DFT results

Calculations on PuMgKCl$_6$ (P$\bar{3}$1c) with r²SCAN+U yield an other spins edge below the valence band top of 1.85 eV and an other spins edge above the conduction band bottom of 1.69 eV.
Calculations on Al$_2$BiSb (I$\bar{4}$2d) with r²SCAN+rVV10 yield a distance to the next valence band of 0.00 eV.
With DFT-r2SCAN, we obtain for CuYC (C2/m) a nearest neighbours (C–C) of 1.36 Å, a nearest neighbours (Cu–C) of 2.33 Å and a nearest neighbours (Y–C) of 2.41 Å.
Calculations on BiRuTe (P21/c) with DFT-r2SCAN yield a calculated band gap of 0.4 eV.
Calculations on In$_2$MnTlO$_6$ (P1) with DFT-HSE06 yield a calculated least direct gap of 1.58 eV and a calculated band gap with spin-orbit coupling of 1.59 eV.
With r²SCAN+rVV10, we obtain for Ba2SrZn2Ge2 (R-3m) a bulk modulus of 31 GPa.
With r²SCAN+rVV10, we obtain for hafnium silicon telluride (P4/nmm) a plasma frequency of 3.68 eV, a rms Fermi velocity of 7.57 ×10⁵ m/s, a resistivity times mean free path of 28.9 ×10⁻¹⁶ Ω m², a lowest plasma frequency of 1.27 eV, a highest plasma frequency of 4.41 eV and a resistivity times mean free path along best axis of 20.6 ×10⁻¹⁶ Ω m².
With DFT-r2SCAN, we obtain for CuNbMg$_{14}$ (P$\bar{6}$m2) (remark: metallic, and in good metals electrons carry most of the heat) a bulk over shear modulus of 1.74, a longitudinal sound speed of 5.63 km/s, a transverse sound speed of 3.21 km/s, a mean sound speed of 3.57 km/s, a Debye temperature of 386 K and a minimum lattice thermal conductivity of 0.88 W/(m K).